Cu2ZrCl6 [P-3] by a fit to the RPA's screening (on r2SCAN's bands) → inverse range of the screening 1.27 Å⁻¹